Relaxed structures from a DFT study of Ta on Hf's site in free-standing monolayer 1T-HfS2

They can include metastable forms and reference structures, such as a clean host or a free molecule. Learned potentials proposed many of the starting structures, and made any amorphous part.

A slab (Hf35S72Ta, charge -1, net moment 2 μB), relaxed in rev-vdW-DF2:
108
Lattice="21.7761 0 0 -10.888 18.8586 0 0 0 19" pbc="T T F"
S 1.751 1.006 8.036
S 16.355 1.042 8.043
S 0.005 4.17 8.032
S 3.613 4.173 8.048
S 18.162 4.174 8.042
S -1.812 7.325 8.047
S -0.001 10.474 8.049
S 3.631 10.476 8.048
S 1.817 13.623 8.049
S -7.281 16.775 8.042
S -3.642 16.766 8.049
S -0.001 16.764 8.05
S 3.639 16.765 8.047
S 7.28 16.769 8.035
S 10.892 16.838 8.04
S 5.423 1.046 8.054
S 9.066 1.046 8.053
S 12.709 1.047 8.052
S 20.016 1.016 8.052
S 7.249 4.187 8.055
S 10.888 4.19 8.056
S 14.526 4.185 8.052
S 1.813 7.324 8.05
S 5.441 7.328 8.053
S 9.073 7.334 8.059
S 12.703 7.335 8.055
S 16.335 7.329 8.051
S -3.631 10.477 8.05
S 7.262 10.483 8.053
S 10.886 10.488 8.055
S 14.515 10.484 8.052
S -5.453 13.629 8.05
S -1.82 13.623 8.052
S 5.452 13.626 8.051
S 9.08 13.644 8.05
S 12.694 13.639 8.056
Ta 0 0.001 9.502
Hf 3.588 0.007 9.504
Hf 10.888 0 9.501
Hf 14.539 0.004 9.498
Hf -1.789 3.112 9.493
Hf 1.799 3.115 9.497
Hf 5.428 3.129 9.502
Hf 9.07 3.134 9.501
Hf 12.714 3.136 9.498
Hf 16.36 3.126 9.497
Hf -0.003 6.265 9.499
Hf 3.62 6.27 9.5
Hf 7.254 6.281 9.503
Hf 10.891 6.284 9.504
Hf 14.528 6.279 9.497
Hf 18.154 6.266 9.497
Hf -5.444 9.429 9.501
Hf -1.82 9.422 9.5
Hf 1.813 9.423 9.497
Hf 5.444 9.429 9.5
Hf 9.075 9.435 9.504
Hf 12.708 9.436 9.501
Hf -7.266 12.593 9.503
Hf -3.64 12.579 9.504
Hf -0.003 12.574 9.497
Hf 3.634 12.577 9.498
Hf 7.268 12.588 9.5
Hf 10.892 12.593 9.502
Hf -5.472 15.732 9.505
Hf -1.826 15.722 9.503
Hf 1.819 15.724 9.5
Hf 5.461 15.73 9.5
Hf 9.09 15.743 9.502
Hf 12.677 15.747 9.506
Hf -3.651 18.854 9.503
Hf 7.3 18.852 9.496
S -1.806 5.218 10.945
S 12.708 5.235 10.95
S -3.627 8.374 10.949
S 0.002 8.37 10.946
S 3.626 8.375 10.947
S -5.447 11.529 10.95
S -1.815 11.523 10.946
S 1.815 11.524 10.943
S 5.448 11.531 10.947
S -3.638 14.673 10.949
S 0.001 14.669 10.946
S 3.64 14.672 10.946
S -9.128 17.842 10.948
S -1.82 17.811 10.95
S 1.822 17.812 10.949
S 5.465 17.813 10.946
S -0.004 2.021 10.961
S 3.607 2.089 10.965
S 7.249 2.093 10.954
S 10.889 2.094 10.952
S 14.53 2.092 10.952
S 18.17 2.083 10.959
S 1.808 5.214 10.95
S 5.436 5.232 10.95
S 9.071 5.236 10.953
S 16.341 5.23 10.951
S 7.257 8.383 10.953
S 10.89 8.385 10.953
S 14.519 8.381 10.951
S 9.075 11.534 10.951
S 12.7 11.534 10.954
S -7.274 14.684 10.959
S 7.275 14.685 10.952
S 10.884 14.689 10.968
S -5.467 17.816 10.958
S 9.136 17.851 10.964
